formula	system	method	remark	quadrupole coupling C_Q of ⁷¹Ga [MHz]	field-gradient asymmetry η
InGaZnO4 in the amorphous state	Ga atom (neighbours O at 1.83, 1.84 and 1.92 Å; H at 1.62 Å; nearest metal In at 3.08 Å; 1.62 Å from the defect) at an O vacancy holding two H (charge +2; as one H on metal and a hydroxyl; the missing O was bonded to 2 In and 1 Ga; nearest metals Ga at 1.8 Å, In at 2.1 Å, In at 3.0 Å, Ga at 3.7 Å and Ga at 3.7 Å)	HSE06 on r²SCAN geometries	such values missed their lab check; a learned potential made the glass; the sign means little, as η is near 1	-16.9	0.97
amorphous In-Ga-Zn oxide (In:Ga:Zn = 2:3:1)	Ga atom (with a share of the trapped electrons; neighbours O at 1.94, 2.01 and 2.05 Å; nearest metal In at 2.68 Å; 1.8 Å from the defect) at an O vacancy holding one H (charge -1; as H on metal; the missing O was bonded to 1 In and 2 Ga; nearest metals Ga at 1.8 Å, Ga at 1.8 Å, In at 2.1 Å, Ga at 3.6 Å and Ga at 3.6 Å)	LAK on r²SCAN geometries	such values missed their lab check; a learned potential made the glass; it may ionize in a larger cell; metals trap two of the electrons, and in HSE06 such forms are almost never as stable as charge +1	-30.0	0.46